A freestanding sheet of ordered SnSSe0.5Te0.5 was studied in DFT-LDA (remark: doubtful: the cells may differ in a second way, such as a distortion that only some of them made, so their differences needn't come from the stated change), where its work function equals 5.17 eV.
Within r²SCAN, a sheet of InSbTe3 is found to have a work function of 5.15 eV.